Simulation summary

Task: estimate the EAM (force field) result for AlW2 in Fmmm (remark: doubtful: it relaxed to a cell whose proportions differ from the given one's by over 8%).
Answer: bulk elastic modulus 149 GPa

Q: What does PET-OMat-S (machine-learned potential) give for IrCu2 in I4/mmm, tetragonal?
A: The bulk elastic modulus is 197 GPa.